Computed values

Experiment gives PdBi (P21) a superconducting temperature of 3.74 K. PBEsol+SOC gives PdBi (P63/mmc) a λe-ph of 0.45, a relative contribution of the three lowest phonon branches to λ of 47 %, a Tc of 0.36 K, an anisotropic superconducting transition temperature of 0.38 K, a McMillan Tc of 0.42 K and an Allen–Dynes Tc of 0.43 K. r²SCAN+SOC gives negative charge carriers (e⁻) in TiPO4F (C2/c) a thermopower S with 1e+18 carriers/cm³ at 900 K of -825 uV/K, a thermopower S with 1e+19 carriers/cm³ at 900 K of -627 uV/K, a thermopower S with 1e+20 carriers/cm³ at 900 K of -429 uV/K and a thermopower S with 1e+21 carriers/cm³ at 900 K of -234 uV/K. PBEsol+SOC gives ZnHf2 (I4/mmm) a ρ (I ∥ a) at 300 K of 27 μΩ cm and a resistivity parallel to c at 300 K of 55 μΩ cm. r²SCAN+SOC predicts that electrons in AgMgGaTe3 (Cm) (remark: The undoped crystal's own electrons and holes change the coefficient by 10 μV/K or more up to 10¹⁸ per cm³ at 600 K and up to 10¹⁹ at 900 K, and the second set's often at heavier doping and lower temperature too. Those values hang on the gap, and on giving electrons and holes the same relaxation time. r2SCAN usually makes a gap too narrow. HSE06 gives these bands a gap of 0.97 eV) has a thermopower S with 1e+18 carriers/cm³ at 900 K of -221 uV/K, a thermopower S with 1e+19 carriers/cm³ at 900 K of -359 uV/K, a thermopower S with 1e+20 carriers/cm³ at 900 K of -207 uV/K and a thermopower S with 1e+21 carriers/cm³ at 900 K of -59 uV/K. r2SCAN predicts that Sn2BaO3 (C2) has a Psp of 9.1 μC cm⁻², an upper bound on the polarization switching barrier of 23.1 meV atom⁻¹, an upper limit on the depth of the polar energy well of 23.1 meV atom⁻¹, an upper bound on the ideal switching field of 31.2 MV/cm and a total-energy difference E(nonpolar reference) − E(polar) of 23.1 meV atom⁻¹. r²SCAN+U predicts that CrHoTeO6 (P-31c) has an rms thermal displacement of O atoms parallel to c at 298 K of 0.078 Å and a r.m.s. amplitude of thermal vibration of O transverse to the c-axis at T = 298 K of 0.073 Å. r²SCAN+rVV10 predicts that CsRb4K3I8 (R-3m) has an upper limit of the phonon spectrum of 124 1/cm, a frequency of the highest longitudinal optical (LO) mode at the Γ point of 124 1/cm, an average phonon frequency ⟨ω⟩ of 66 1/cm, a Debye temperature from the first moment of the phonon density of states of 127 K, a maximum phonon gap width Δω_max of 0 1/cm and a zero-point energy of 12.3 meV atom⁻¹. HSE06+SOC predicts that Sb2Te3 (P-3m1) has an intrinsic carrier density at 300 K of 5e+16 cm^-3, an intrinsic carrier density at 600 K of 1.4e+18 cm^-3 and an intrinsic carrier density at 900 K of 7.7e+18 cm^-3. r²SCAN+U and HSE06 predicts that Ni2Li3SbO6 (C2/m) has a strongest IR peak position of 357 1/cm, an intensity of the strongest infrared line of 1554 km/mol, a total IR intensity of 6861 km/mol and a max. polar LO freq. of 690 1/cm. r2SCAN predicts that NbSrAsO6 (P312) has a max. polar LO freq. of 732 1/cm. r²SCAN+SOC predicts that negative charge carriers (e⁻) in SnAuPr (P63mc) (remark: The undoped crystal's own electrons and holes change the coefficient by 10 μV/K or more up to 10²¹ per cm³ at 300 K, up to 10²¹ at 600 K and up to 10²¹ at 900 K, and the second set's often at heavier doping and lower temperature too. Those values hang on the overlap, and on giving electrons and holes the same relaxation time. r2SCAN can close a real gap. In the DFT code and without spin-orbit coupling, HSE06 gives these bands no gap) has a thermopower S with 1e+18 carriers/cm³ at 900 K of -20 uV/K, a thermopower S with 1e+19 carriers/cm³ at 900 K of -21 uV/K, a thermopower S with 1e+20 carriers/cm³ at 900 K of -27 uV/K and a thermopower S with 1e+21 carriers/cm³ at 900 K of -60 uV/K. HSE06+SOC predicts that valence-band holes in TiAg2BaF8 (P2/m) (remark: The holes are so heavy that they may hop rather than move in bands, which the calculation assumes) has a thermopower S with 1e+18 carriers/cm³ at 600 K of 792 uV/K, a thermopower S with 1e+19 carriers/cm³ at 600 K of 593 uV/K, a thermopower S with 1e+20 carriers/cm³ at 600 K of 394 uV/K and a thermopower S with 1e+21 carriers/cm³ at 600 K of 189 uV/K.